Computed values

Formula; System; Theory; Remark; Result
amorphous SiO2 with 4.1 OH per nm²; reaction OH* + PhPO3H2 → C6H6O3P* + H2O (PhPO3H2 = phenylphosphonic acid), 1.45 nm² cell, gas at 10 Pa; transition-state theory on HSE06-D3(BJ)//r2SCAN+rVV10; "r2SCAN+rVV10 missed its lab check on sticking probabilities; one patch of a glass that a learned potential made; the slab has a lower form"; "Arrhenius activation energy at 250 °C, relative to the adsorbed state 0.83 eV; common logarithm of the forward reaction rate coefficient (per second, from the adsorbed state) at 250 °C 4.4; log10 of the reverse rate constant in s⁻¹ at 250 °C 7.0; log10 γ (γ = reaction probability per collision) at 250 °C 0.0"
a-Si3N4 with an areal density of 4.3 per nm² for NH2 and 4.3 per nm² for NH; "reaction [C4H10O3Si]H* + RuO4 → [C4H10O3Si]ORuO2(OH)* at a full inhibitor layer of butyltrihydroxysilane (bound by Si(nBu)(OH)3 + NH2* → SiC4H11O3* + NH3; 3.4 per nm²), 1.16 nm² cell, gas at 10 Pa"; transition-state theory on r2SCAN+rVV10; "not checked against measurements; its edge-sharing tetrahedra may be unusually reactive; one patch of a glass that a learned potential made; the slab has a lower form; with estimated vibrations"; "Arrhenius activation energy at 250 °C, relative to the adsorbed state 0.74 eV; log10 of the frequency factor for reaction of the adsorbed molecule in s⁻¹ at 250 °C 12.0; common logarithm of the forward reaction rate coefficient (per second, from the adsorbed state) at 250 °C 4.8; log10 of the reverse rate constant in s⁻¹ at 250 °C -3.4; log10 γ (γ = reaction probability per collision) at 250 °C -7.4"
bare TiN(100) slab; "reaction Ru(EtCp)2 → C14H17Ru* + H* (by C-H scission, on the surface's metal atoms; Ru(EtCp)2 = bis(ethylcyclopentadienyl)ruthenium) at a full inhibitor layer of CF3COOH (bound by CF3COOH → C2O2F3* + ½ H2; 5.6 per nm²), 1.78 nm² cell, gas at 10 Pa"; transition-state theory on optB88-vdW//r2SCAN+rVV10; "not checked against measurements; from a constrained structure, not a true saddle; with estimated vibrations"; "Arrhenius activation energy at 250 °C, relative to the adsorbed state 4.17 eV; common logarithm of the forward reaction rate coefficient (per second, from the adsorbed state) at 250 °C -26.7; log10 γ (γ = reaction probability per collision) at 250 °C -36.1"
amorphous Al2O3 with 7.2×10¹⁴ OH/cm²; "reaction O-H* + HfCl4 → O-HfCl3* + HCl at a full inhibitor layer of ethanol (bound by EtOH + OH* → C2H5O* + H2O; 5.4 per nm²), less one molecule per cell,, 1.11 nm² cell, gas at 10 Pa"; transition-state theory on r2SCAN+rVV10; "not checked against measurements; one patch of a glass that a learned potential made; the slab has a lower form; with estimated vibrations"; "Arrhenius activation energy at 250 °C, relative to the adsorbed state 0.95 eV; log10 of the frequency factor for reaction of the adsorbed molecule in s⁻¹ at 250 °C 13.1; common logarithm of the forward reaction rate coefficient (per second, from the adsorbed state) at 250 °C 4.0; log10 of the reverse rate constant in s⁻¹ at 250 °C 12.5; log10 γ (γ = reaction probability per collision) at 250 °C -0.1"
bare W(110); "reaction Mo(CO)6 → Mo(CO)6* (between the inhibitors) at a full inhibitor layer of butyl(dimethylamino)dimethylsilane (bound by SiMe2(nBu)(NMe2) → SiC8H20N* + ½ H2; 2.0 per nm²), 1.48 nm² cell, gas at 10 Pa"; transition-state theory on r2SCAN+rVV10; "not checked against measurements; from a constrained structure, not a true saddle; the inhibitors move aside, over an unknown barrier; the top may be a constrained point on the way into the layer; with estimated vibrations"; "Arrhenius activation energy at 250 °C, relative to the adsorbed state 1.54 eV; log10 of the frequency factor for reaction of the adsorbed molecule in s⁻¹ at 250 °C 10.4; common logarithm of the forward reaction rate coefficient (per second, from the adsorbed state) at 250 °C -4.5; log10 of the reverse rate constant in s⁻¹ at 250 °C -32.2; log10 γ (γ = reaction probability per collision) at 250 °C -16.5"
amorphous HfO2 with 6.7×10¹⁴ OH/cm²; reaction O-H* + ZrCl4 → O-ZrCl3* + HCl, 1.19 nm² cell, gas at 10 Pa; transition-state theory on ωB97M-V//r2SCAN+rVV10; "r2SCAN+rVV10 missed its lab check on sticking probabilities; includes a surface proton's move; one patch of a glass that a learned potential made; with estimated vibrations"; "Arrhenius activation energy at 250 °C, relative to the adsorbed state 1.07 eV; common logarithm of the forward reaction rate coefficient (per second, from the adsorbed state) at 250 °C 2.6; log10 of the reverse rate constant in s⁻¹ at 250 °C 10.3"